Computed values

Calculations on the SrSnF6(001) surface (Fm-3m) (thickness t = 4.4 Å) with r2SCAN yield a calculated VBM–CBM gap of 6.5 eV.